Calculated properties

LDA predicts that the perovskite modification of PrScO3 (equilibrium Pnma lattice, pseudocubic axes a, b, c from shortest to longest) (remark: the same calculation in r2SCAN+rVV10 missed its lab check) has a soft-mode frequency along a of 160 cm-1, a soft-mode frequency along b of 175 cm-1, a soft-mode frequency along c of 175 cm-1, a soft-mode share of the ionic permittivity along a of 0.50, a soft-mode share of the ionic permittivity along b of 0.28 and a soft-mode share of the ionic permittivity along c of 0.28.
r2SCAN+rVV10 predicts that the reaction Si-H* + MoCl5 → Si-Cl* + MoHCl4 on (101) surface of α-cristobalite SiO2 with 4.9 Si–H bonds per nm² (surface cell area 1.63 nm²) (remark: this method missed its lab check on barriers) has an activation barrier (from the adsorbed state) of 0.80 eV and a transition-state energy (relative to the separated reactants) of 0.34 eV.
optB88-vdW//rev-vdW-DF2 gives the reaction CHCH2CHC* → CCH2CHC* + H* on Ru(0001) (remark: the same calculation in rev-vdW-DF2 missed its lab check) an activation barrier from the adsorbed reactant of 0.25 eV.
transition-state theory on HSE06-D3(BJ)//r2SCAN+rVV10 gives the reaction C5H13O2Si* + H2 → C5H14O2Si + H* at a full inhibitor layer of trimethoxy(propyl)silane (bound by Si(nPr)(OMe)3 + H* → SiC5H13O2* + CH4O; 2.5 per nm²) on non-crystalline HfO2 with 6.7 surface OH groups per square nanometer (supercell area 1.19 nm², p_gas = 10 Pa) (remark: r2SCAN+rVV10 missed its lab check on layers' densities and losses; a higher saddle may lie on the way; one patch of a glass that a learned potential made; the reference surface relaxed to a lower form) a Arrhenius activation energy of the reaction from the adsorbed state (250 °C) of 1.92 eV, a log10 of the rate constant of the reaction from the adsorbed state in s⁻¹ (250 °C) of -10.2, a log10 of the reverse rate constant in s⁻¹ (250 °C) of 10.4 and a log10 of the reaction probability per collision (250 °C) of -22.1.
r2SCAN gives a Zn atom (bonded to 5 O; to 4 O without the defect; 3.95 Å from the defect) at interstitial H (charge +1; as a hydroxyl; nearest metals Zn at 2.3 Å, Zn at 2.4 Å, Ga at 2.5 Å, In at 2.9 Å and In at 2.9 Å) in amorphous In-Ga-Zn oxide (In:Ga:Zn = 2:1:3) (remark: not checked against measurements; a learned potential made the glass; without the cell's charged background, about 0.2 eV higher per unit of positive charge; with the core hole its sign may differ) an initial-state Zn 1s binding-energy shift (relative to its element's mean in the defect-free film) of 0.10 eV and an initial-state Zn 1s binding-energy shift (relative to the same atom without the defect) of -0.16 eV.
ωB97M-V//ωB97X-D3(BJ) gives gaseous TaCl5(thf) (name: pentachloro(tetrahydrofuran)tantalum) (remark: not checked against measurements) an adiabatic ionization energy of 9.48 eV, a vertical electron affinity of 2.05 eV, an adiabatic electron affinity of 2.37 eV and an anion vertical detachment energy of 2.63 eV.
rev-vdW-DF2 predicts that CCHCH2CHCCH2CH2CHO on the (111) surface of iridium has a shortest bond from adsorbate C to surface Ir of 2.00 Å, a shortest bond from adsorbate O to surface Ir of 2.13 Å, a longest C-C bond length within the adsorbate of 1.53 Å and a C-O bond length within the adsorbate of 1.42 Å.
harmonic transition-state theory on optB88-vdW//rev-vdW-DF2 predicts that the reaction chd* → cyclo[CH2CHCHCHCHCH]* + H* on Co(0001) (chd: 1,3-cyclohexadiene) (remark: the same calculation in rev-vdW-DF2 missed its lab check on barriers) has a log10 of the forward rate constant in s⁻¹ (200 °C) of 11.8, a log10 of the forward rate constant in s⁻¹ (300 °C) of 12.0, a log10 of the forward rate constant in s⁻¹ (400 °C) of 12.2, a log10 of the backward rate constant in s⁻¹ (300 °C, per site at unit coverages) of 6.9 and a log10 of the reaction probability per collision from the gas (300 °C) of 0.0.
r2SCAN with semicore states predicts that an O atom (bonded to 1 In, 1 Ga and 1 Zn at 1.89 to 2.05 Å) in amorphous In-Ga-Zn oxide (In:Ga:Zn = 2:2:1) (defect-free, quenched sample 5) (remark: such values missed their lab check; a learned potential made the glass) has a quadrupole coupling C_Q of ¹⁷O of 4.68 MHz.
rev-vdW-DF2 predicts that IrAl3 in P63/mmc has a highest phonon frequency, without LO-TO splitting of 445 cm-1, a zero-point energy of 0.043 eV/atom and a vibrational entropy at 298 K per mole of formula units of 111.0 J/(mol K).
r2SCAN molecular dynamics gives the recoil ejection of Br from the surface of initially clean Mo(110) with 4.8 Br atoms added per nm² (0.84 nm² slab at 0 K, outermost Br with 3 bonds to substrate Mo, launched at 4.395 eV along the outward normal, single run) (remark: the fragment may still share charge with the slab where its flight was stopped) a magnetic moment within the Br's atomic spheres (at 16.59 fs) of 0.00 μB, a magnetic moment within the Br's atomic spheres (at 35.61 fs) of 0.00 μB, a magnetic moment within the Br's atomic spheres (at 53.97 fs) of 0.00 μB, a magnetic moment within the Br's atomic spheres (at 79.98 fs) of 0.00 μB, a magnetic moment within the Br's atomic spheres (at 111.11 fs) of 0.00 μB and a magnetic moment within the Br's atomic spheres (at 140.53 fs) of 0.00 μB.
r2SCAN+rVV10 predicts that an individual Cl atom on the (111) surface of Pt (remark: the program warned about an electronic state) has a distance to the nearest Pt atom (at the easiest hop's saddle) of 2.28 Å, a height above the clean surface's outermost atom (at the easiest hop's saddle) of 2.29 Å, a Bader charge (at the easiest hop's saddle) of -0.36 e and a magnitude of its Hirshfeld spin moment (at the easiest hop's saddle) of 0.00 μB.
r2SCAN-D4//ωB97X-D3(BJ) gives the gas-phase dissociative electron attachment e⁻ + RhCp(CO)(OH2) → Rh(CO)(OH2) + Cp⁻ (remark: not checked against measurements) a thermochemical threshold energy at 0 K of 1.18 eV.
ωB97M-V//ωB97X-D3(BJ) predicts that gaseous GaH2(NHtBu) (name: (tert-butylamido)dihydridogallium) (remark: not checked against measurements; the ion is at best metastable) has an adiabatic electron affinity of -0.09 eV and an anion vertical detachment energy of 0.71 eV.
r2SCAN molecular dynamics gives a recoiling O atom in Al2O3 (corundum structure, bonded to 4 Al, 190-atom cell at 0 K, kicked about 3° off the line of one of its bonds, away from that neighbour, 45° from pointing at a bonded neighbour, 60° from the c axis, on a line that passes 1.0 Å from the O atom 4.5 Å ahead) a greatest kinetic energy of any other atom (after a recoil of 11.9 eV) of 1.4 eV, a greatest kinetic energy of any other atom (after a recoil of 17.2 eV) of 2.2 eV, a greatest kinetic energy of any other atom (after a recoil of 20.6 eV) of 2.7 eV, a greatest kinetic energy of any other atom (after a recoil of 24.8 eV) of 3.1 eV, a greatest kinetic energy of any other atom (after a recoil of 29.7 eV) of 2.9 eV and a greatest kinetic energy of any other atom (after a recoil of 32.6 eV) of 2.7 eV.
DD-r2SCAN gives a nearest-neighbor B_Al–C_N pair in aluminum nitride (charge-state-specific ground-state geometry) (remark: not checked against measurements) a lowest principal value of the elastic dipole (positive if it expands the crystal) (charge +2, Fermi level at the valence band top) of -15.3 eV, a middle principal value of the elastic dipole (positive if it expands the crystal) (charge +2, Fermi level at the valence band top) of -10.4 eV and a highest principal value of the elastic dipole (positive if it expands the crystal) (charge +2, Fermi level at the valence band top) of 19.9 eV.
harmonic transition-state theory on r2SCAN+rVV10//rev-vdW-DF2 gives the reaction cyclo[C(CH3)(SiI)CHCHCHCH]* → (MeCp)* + SiI* on Si-terminated ZrSi2(021) (axes c < a < b) (remark: the same calculation in rev-vdW-DF2 missed its lab check on barriers) a log10 of the forward rate constant in s⁻¹ (200 °C) of 10.6, a log10 of the forward rate constant in s⁻¹ (300 °C) of 11.2, a log10 of the forward rate constant in s⁻¹ (400 °C) of 11.7 and a log10 of the backward rate constant in s⁻¹ (300 °C, per site at unit coverages) of 2.8.
harmonic transition-state theory on RPBE//rev-vdW-DF2 gives the reaction Ti(CH3)2Cl2* → Ti(CH3)Cl2* + CH3* on Al-terminated Al3Ti(110) (remark: the saddle has no imaginary mode on a rigid slab) a log10 of the forward rate constant in s⁻¹ (200 °C) of 9.3, a log10 of the forward rate constant in s⁻¹ (300 °C) of 10.2, a log10 of the forward rate constant in s⁻¹ (400 °C) of 10.8 and a log10 of the backward rate constant in s⁻¹ (300 °C, per site at unit coverages) of 9.0.
LAK on r2SCAN geometries predicts that an In atom (neighbours O at 2.03, 2.08, 2.12, 2.12 and 2.25 Å; nearest metal Ga at 3.00 Å; 2.3 Å from the defect) at an O vacancy (charge +2; the missing O was bonded to 3 In; nearest metals In at 2.3 Å, In at 2.5 Å, In at 2.7 Å, Ga at 3.3 Å and Ga at 3.9 Å) in amorphous multicomponent oxide with In, Ga and Zn cations in a mole ratio of 1:2:1 (remark: such values missed their lab check, which had only other elements; a learned potential made the glass) has a quadrupole coupling C_Q of ¹¹⁵In of 308 MHz and a field-gradient asymmetry η of 0.63.
ωB97M-V/C-PCM//B3LYP-D4 predicts that Hf–O bond cleavage by H3PO4 in the hafnium silicate cluster model Hf(OH)3-OSi(OH)3 in aqueous solution (3 additional explicit waters, etchant concentration 1 mol L⁻¹, via initial coordination of the entering ligand to the metal, not the lowest route located) (remark: this method missed its lab check; the metal has fewer neighbors than in many solids, so may react far more easily than its film; the metal may hold too few waters; ωB97M-V's barriers on metals are below measured ones; forms with a further bridge, which can be much lower, were left out) has a Gibbs energy barrier at 25 °C (largest rise from the reactants or any minimum reached first) of 74.0 kJ/mol.
RPBE gives S segregant at the N-terminated Cu(111)/WC-type TaN(0001) coincidence interface (area per solute 0.66 nm², supercell with 4:3 surface cells, rotation angle 30°, in-plane strains in TaN of -0.6% and -0.6%) (remark: not checked against measurements; an idealized interface, with no sites tried inside the TaN) a segregation energy from a substitutional site in bulk Cu (negative if bound) (most stable site) of -0.01 eV.
HSE06 (partly with r2SCAN force constants) + T-matrix and Boltzmann transport gives the Bi_Zn defect in zinc oxide (q = +1, defect density 1×10²⁰ cm⁻³, without phonon-carrier scattering) (remark: the same calculation in r2SCAN missed its lab check on dopants that give free carriers; the defect's scattering is probably a little low; the longest shear waves are probably too slow) a mean phonon-defect scattering rate from the force-constant change alone (0.5 THz) of 0.42 ns⁻¹ and a mean phonon-defect scattering rate from the force-constant change alone (1 THz) of 6.4 ns⁻¹.
rev-vdW-DF2 predicts that Al(C2H5)2Cp adsorbed on Al/Rh-terminated RhAl(110) has a zero-point energy change on adsorption of -0.01 eV, a net Bader charge on the adsorbate of -0.07 e, a work function change on adsorption (one adsorbate per 1.77 nm²) of -0.64 eV and a highest harmonic wavenumber of the adsorbate of 3088 cm-1.
HSE06 + Boltzmann transport with a constant relaxation time predicts that tetragonal dichromium boride (structure optimized with r2SCAN) (remark: the same calculation in r2SCAN missed its lab check on Hall coefficients for a constant mean free path; the lattice has imaginary phonons at 295 K in one or more functionals; a component's sign depends on the scattering that is assumed; so anisotropic that a polycrystal's value can lie far from the mean) has an ordinary weak-field Hall coefficient at 295 K (negative if electron-like) (field along a) of -3.72 ×10⁻¹⁰ m³/C, an ordinary weak-field Hall coefficient at 295 K (negative if electron-like) (field along c) of -4.48 ×10⁻¹⁰ m³/C and an ordinary weak-field Hall coefficient at 295 K (negative if electron-like) (averaged over directions) of -3.98 ×10⁻¹⁰ m³/C.
CCSD(T)//ωB97X-D3(BJ) predicts that the gas-phase dissociative ionization e⁻ + SnH3Et → SnH3 + C2H5⁺ + 2 e⁻ (remark: not checked against measurements) has a thermochemical threshold energy at 0 K of 10.86 eV.
r2SCAN with HSE06 band edges gives the Cr_i defect in cubic scandium oxide in #206 (remark: a lower state may be missing; an unsure finite-size correction; a charge may not be stable; such peaks were too low in GaN) an emission peak if radiative (hole capture at charge +2) of 2.29 eV.
TASK on r2SCAN geometries predicts that Si3Ge (P-4m2) with a substitutional Al concentration of 3.8×10²⁰/cm³ (3.12% of Ge lattice sites) (ordered alloy, neutral dopants in a periodic supercell, undoped r2SCAN lattice parameters, without SOC) (remark: the same calculation in HSE06 missed its lab check) has an optical effective mass (undoped host with as many holes in rigid bands) of 0.295 m_e and a unscreened plasma energy (undoped host with as many holes in rigid bands) of 1.33 eV.
RPBE gives S at the coincidence interface of Ir(111) with Al-terminated α-Al2O3(0001) (one solute atom per 0.77 nm², matched at 3:1 surface cells, rotated by 30°, Al2O3 strained by -1.1% and -1.1%) (remark: the same calculation in r2SCAN missed its lab check; an idealized interface, with no sites tried inside the Al2O3; the cell's two interfaces act on each other across the thin layer) a Rice-Wang change in the work of separation per solute atom (negative if embrittling) (solute on the Ir fracture surface) of -3.25 eV.
binary-encounter-Bethe (BEB) theory on Hartree-Fock orbitals with an ωB97M-V threshold gives gaseous In(NMe2) (name: (dimethylamido)indium) (remark: not checked against measurements) a total electron-impact ionization cross section at 50 eV of 12.3 Å², a total electron-impact ionization cross section at 70 eV of 12.9 Å², a total electron-impact ionization cross section at 100 eV of 12.4 Å², a total electron-impact ionization cross section at 200 eV of 9.93 Å², a total electron-impact ionization cross section at 500 eV of 5.94 Å² and a total electron-impact ionization cross section at 1000 eV of 3.64 Å².
HISS predicts that substitutional N at the O site in low-density amorphous InGaZnO4 (ρ = 5.24 g/cm³) (O site originally coordinated by Ga (1.91 Å), Zn (1.95 Å) and In (2.17 Å)) (remark: a learned potential made the glass; not checked against measurements, and a related check on crystals missed; a single hole may be bound too weakly; one site in one model) has a transition level below conduction band (+1/0) of 2.38 eV, a transition level below conduction band (0/-1) of 1.35 eV, a transition level above valence band (+1/0) of 1.17 eV and a transition level above valence band (0/-1) of 2.20 eV.
HSE06 gives a nearest-neighbor V_N–V_Si pair in β-silicon nitride (charge +1, spin 1, on the N site with 3 Si at a mean 1.73 Å, about C1 symmetry, nucleus: Si with 4 N at 1.70 to 1.75 Å, 1.7 Å from the atom with the most spin) a net spin on the atom (in its Voronoi cell) of 0.000 electrons, a net s spin on the atom (in its PAW sphere) of -0.003 electrons, a net p spin on the atom (in its PAW sphere) of -0.007 electrons and a net d spin on the atom (in its PAW sphere) of 0.008 electrons.
r2SCAN+rVV10 with PBEsol's Born charges and ε∞ gives Sr3Hf2O7 in the Ruddlesden-Popper structure ((001) film at 0% biaxial strain, space group Cmc21, the ideal Ruddlesden-Popper cell's axes a ≤ b, single domain at 0 K and fixed strain) (remark: not checked against measurements) a mean static permittivity of 23.8, a static permittivity normal to the film of 16.7, a static permittivity along a of 27.3, a static permittivity along b of 27.3 and a static permittivity along c of 16.7.